First-principles data

We ran RPBE on r²SCAN geometries on the recoil ejection of HfF5 from the surface of rearranged form of amorphous HfO2 with F, then modified (O replaced by 2 F: 5.0 per nm²) (kick along the outward normal to the group HfF5 as a whole with ligands that it shared with its neighbours, which has 2 Hf-F and 4 F-Hf bonds to the surface and whose Hf lies 1.82 Å below the highest atom, 1.19 nm² cell at 0 K) (remark: not checked against measurements; a learned potential made the glass) and found that its frozen-geometry removal energy E_rem of neutral HfF₅ is 11.27 eV.